At the DFT-r2SCAN level, Mg2NaCsAs2 (#99) shows a volume of 29.2 Å³ per atom. At the r2SCAN+D3(BJ) level, GaIn2La3 (#164) (-0.75% uniaxial strain along [11-20]) shows a volume of 29.0 Å³ per atom. At the DFT-PBEsol level, V3Cr2W7 (Immm) (+2.4% biaxial strain in the (100) plane) shows a volume of 14.6 Å³ per atom. According to DFT-r2SCAN, ScCsTe2 (#15) has a volume of 46.4 Å³ per atom.